Computed values

When an O vacancy near the interface of amorphous Al2O3 on amorphous InGaZn4O7 (5.0 Å into the amorphous InGaZn4O7 from interface 1, at a site bonded to 1 Ga + 3 Zn) is calculated with HSE06 (remark: one site in one model; one charge is only metastable; the glass itself may hold the carrier; includes a wider rearrangement of the stack; a lower structure may be missing; this method missed its lab check), the E_t − E_v (+2/+1), a-InGaZn4O7 is 2.53 eV, the energy from the +2/+1 transition level up to the amorphous InGaZn4O7 CBM is -0.05 eV, the E_t − E_v (+2/+1), a-Al2O3 is 2.24 eV and the energy from the +2/+1 transition level up to the amorphous Al2O3 CBM is 3.20 eV.
We ran TASK on V_O with added H near the a-HfO2/a-InGaZn4O7 interface (5.4 Å deep in a-HfO2, measured from interface 1) (remark: one site in one model; one charge is only metastable; the passivant doesn't stay bonded at the defect; the defect moves or rebonds away from this site; the same calculation in HSE06 missed its lab check) and found that its E_t − E_v (+3/+1), a-InGaZn4O7 is 2.96 eV.